DFT results

crystal  symmetry  case  experimental value  theory  remark  result
Cd₄IBr₅Cl₂  -  two-dimensional structure  -  DFT-PBE  -  theoretical band gap 2.98 eV
alpha-quartz silicon dioxide (0001) surface  P3₂21  5.5 Å thick film  SiO2 (amorphous): ionisation energy 9.4 eV  WC  -  ionization energy 8.27 eV
GeSi3O8  C2  neutral Si vacancy (site 2 of 2), 24-atom cell, from the pure elements  -  DFT-PBEsol  doubtful: it includes the strain energy of another functional's geometry  formation energy E_f 15.58 eV
cubic Ag (elemental silver)  Fm3̄m  (110) surface, 11.7 Å thick film  Ag (Fm-3m): mean surface energy 1.13 J/m² (solid-vapor)  EAM (force field)  -  surface energy σ 0.76 J m-2
Fe3Pt6Ni2Ag  C2/m  -  -  DFT-r2SCAN  -  theoretical band gap 0.00 eV
corundum-type indium(III) oxide (0001) surface  R3̄c  9.8 Å thick film  In2O3 (Ia-3): electron affinity 4.5 eV  PBEsol+D3(BJ)  -  electron affinity 5.34 eV
triclinic Al₅Ga₇C₃  P1  -  -  DFT-PBE  -  DOS within ~0.4 eV of EF 0.261 states/eV per atom
Mg8SnSi2Ge  I4/mmm  -  -  DFT-HSE06  -  theoretical band gap 0.39 eV
trigonal NbWSSe₃  P3m1  substitutional tantalum impurity at the tungsten site, site fraction 1/4  -  vdW-DF-C09  doubtful: it includes the strain energy of another functional's geometry  energy of substitution -0.83 eV
SiCO4  P1  Ge substituting for C (site 1 of 2), 1 in 4  -  DFT (LDA)  -  theoretical widest band gap in the vicinity of the Fermi level 5.011 eV; theoretical gap between the highest occupied and lowest unoccupied levels 5.011 eV
rhombohedral chromium trichloride  -  two-dimensional structure, 2L  -  DFT-r2SCAN  -  ionization energy 7.38 eV
Pt2IrNiSi4  Pm  -  -  DFT-PBEsol  -  lattice parameter a 5.380 angstrom; lattice parameter b 3.513 angstrom; unit cell dimension c 5.896 angstrom; mass per unit volume 11.23 g cm⁻³; average nearest-neighbor distance 2.367 angstrom; mean Ir–neighbor distance (10 nearest neighbors) 2.594 angstrom
rhombohedral Sr₂F₃Cl  R3m  -  -  PBE+D3(BJ)  doubtful  harmonic average of the effective mass of holes over crystal directions 2.857 m0
orthorhombic PtNiGeSi  Pmn2₁  -  -  SevenNet-0 (machine-learned potential)  -  lowest zone-center optical phonon frequency (negative if imaginary) 51.99 cm⁻¹
tetragonal Ba₂IrO₄ (001) surface  I4/mmm  6.5 Å thick film  -  PET-OMAD-S (machine-learned potential)  -  surface energy σ 0.46 J m-2
tetragonal CdHfAs₂O₈  I4̄m2  substitutional germanium impurity at the arsenic site (site 1 of 2), site fraction 1/6  -  revPBE  -  total spin moment ms of the cell 0.999 μ_B; maximum atom-resolved spin moment 0.100 μ_B